[Stillinger-Weber (force field)] orthorhombic HgCd2SeTe2 (Imm2, orthorhombic): volume = 31.8 Å³/atom
[DFT-PBEsol] hexagonal Re2C(10-10) (P63/mmc, hexagonal), film thickness 5.0 Å (remark: doubtful: it includes the strain energy of another functional's geometry): surface energy = 3.67 J/m2
[DFT-PBE] monoclinic ZnMg5O6 (C2/m, monoclinic): lattice constant a = 13.13 Å, lattice constant b = 3.017 Å, lattice constant c = 6.028 Å, density = 4.043 g/cm³, mean distance to the nearest neighbour = 2.121 Å, β of the conventional cell = 103.3 °
[DFT (LDA)] hexagonal TaSSe (P63mc, hexagonal), sheet, layer count 2 (remark: doubtful): work function = 5.96 eV
[DFT-PBE] orthorhombic Zr3SiO8 (Cmmm, orthorhombic), substitutional Sb on the Zr site (Sb_Zr) (site 2 of 2), on 1 of 6 sublattice sites (remark: doubtful): net spin moment of the cell = 0.259 μB, largest spin moment on one atom = 0.052 μB
[HSEsol] monoclinic ordered Ge0.5Si2.5N4 (Pm, monoclinic), substitutional Al on the Si site (Al_Si) (site 4 of 5), with 10% aluminum (remark: doubtful): net spin moment of the cell = 0.996 μB
[GFN1-xTB (tight binding)] Zr2CuSe4 (I41/amd): density of states within about 0.4 eV of the Fermi level = 0.863 states/eV per atom
[HSE06@PBE] rock-salt CaO(001) (Fm-3m, cubic), film thickness 11.9 Å: computed band gap = 4.33 eV; vs observed: bulk CaO (Fm-3m): band gap = 6.9 eV (direct, from optical data)